## AsGa3Sb2 (Pmm2), neutral missing Ga atom (V_Ga) (site 3 of 4), simulation box of 24 atoms
HSE06 results
calculated energy gap between occupied and unoccupied states: 0.000 eV

## ordered PbS0.75Se0.25 (P-1), substitutional Br impurity at the Se site (Br_Se), 1 out of 4
PBEsol results
calculated energy gap between occupied and unoccupied states: 0.000 eV

## hexagonal gallium telluride (P6_3/mmc), substitutional Be impurity at the Ga site (Be_Ga), x_Be = 6.25%
SCAN+rVV10 results
calculated energy gap between occupied and unoccupied states: 0.000 eV

## Mn2Na3O6Sb (C2/m)
PBEsol results
calculated energy gap between occupied and unoccupied states: 0.225 eV

## layered lithium niobite, substitutional Ag impurity at the Nb site (Ag_Nb), 1 out of 8
r2SCAN results
calculated energy gap between occupied and unoccupied states: 0.145 eV

## BiGa2P (I-42d), neutral missing P atom (V_P), simulation box of 32 atoms
HSE06 results
calculated energy gap between occupied and unoccupied states: 0.000 eV

## Al4As2GaSb3 (P1), neutral missing Sb atom (V_Sb) (next to 4 Al), simulation box of 40 atoms
LDA results
remark: doubtful: the moment doesn't fit the electron count, so bands are partly filled on this k-mesh
calculated energy gap between occupied and unoccupied states: 0.000 eV

## BiMgZn, neutral Mg antisite on the Zn site (Mg_Zn) in a sheet, simulation box of 24 atoms
r2SCAN results
calculated energy gap between occupied and unoccupied states: 0.000 eV

## In6AlPAs6 (Imm2), Si substituting for As (site 3 of 3), 1 in 12
HSE06 results
calculated energy gap between occupied and unoccupied states: 0.000 eV

## AlGa3In4P8 (Pm), neutral missing P atom (V_P) (site 4 of 8), simulation box of 32 atoms
rev-vdW-DF2 results
calculated energy gap between occupied and unoccupied states: 0.000 eV

## CuH2O6Se2 (P2_1/c), substitutional Cr impurity at the Cu site (Cr_Cu), 1 out of 4
LC-ωPBE results
remark: not the ground state
calculated energy gap between occupied and unoccupied states: 4.897 eV
total magnetization of the cell: 5 Bohr magnetons
maximum local spin moment: 2.590 Bohr magnetons

## barium titanate (C222_1), substitutional Lu impurity at the Ba site (Lu_Ba) (site 1 of 2), 1 out of 6
HSE06 results
calculated energy gap between occupied and unoccupied states: 0.000 eV

## CrS4Se2W2 (P3m1), neutral native Cr interstitial (Cr_i), simulation box of 36 atoms
r2SCAN+rVV10 results
remark: doubtful: the cells may be in different spin or electronic states, so their differences needn't come from the stated change
calculated energy gap between occupied and unoccupied states: 0.000 eV

## Mo3SeTe7V (P3m1), substitutional Bi impurity at the Te site (Bi_Te) (site 6 of 7), 1 out of 21
HSE06 results
calculated energy gap between occupied and unoccupied states: 0.000 eV
total magnetization of the cell: 4 Bohr magnetons
maximum local spin moment: 1.751 Bohr magnetons

## laitakarite (Bi4Se3) (R-3m), Be substituting for Bi (3-fold site), 1 in 16
SCAN0 results
calculated energy gap between occupied and unoccupied states: 0.000 eV

## Hg6SeTe5 (P2), substitutional In impurity at the Hg site (In_Hg) (site 3 of 4), 1 out of 12
r2SCAN+rVV10 results
calculated energy gap between occupied and unoccupied states: 0.000 eV